[DFT (r2SCAN)] orthorhombic Ir2 Sb2 Sc1 Ta1 in Pmn2_1 (remark: signs depend on the cell's orientation): piezoelectric strain coefficient (d15) = 4.0 pC/N, piezoelectric strain coefficient (d24) = -3.8 pC/N, piezoelectric strain coefficient (d31) = 2.0 pC/N, piezoelectric strain coefficient (d32) = -2.0 pC/N, piezoelectric strain coefficient (d33) = 0.3 pC/N
[DFT (r2SCAN)] stannite CuZn2InS4 (remark: signs depend on the cell's orientation): piezoelectric strain coefficient (d14) = 3.4 pC/N, piezoelectric strain coefficient (d36) = 5.3 pC/N
[DFT (r2SCAN)] monoclinic Cd3 O2 S1 in Cc (remark: signs depend on the cell's orientation): piezoelectric strain coefficient (d11) = 10.6 pC/N, piezoelectric strain coefficient (d12) = -11.4 pC/N, piezoelectric strain coefficient (d13) = 0.6 pC/N, piezoelectric strain coefficient (d15) = 12.9 pC/N, piezoelectric strain coefficient (d24) = 11.8 pC/N, piezoelectric strain coefficient (d26) = -20.8 pC/N
[r²SCAN+rVV10 and r²SCAN] triclinic In2 Se1 Te3 Zn1 in P1 (remark: signs depend on the cell's orientation): piezoelectric strain coefficient (d11) = -1.1 pC/N, piezoelectric strain coefficient (d12) = 0.6 pC/N, piezoelectric strain coefficient (d13) = 0.5 pC/N, piezoelectric strain coefficient (d14) = -5.0 pC/N, piezoelectric strain coefficient (d15) = -0.7 pC/N, piezoelectric strain coefficient (d16) = -0.5 pC/N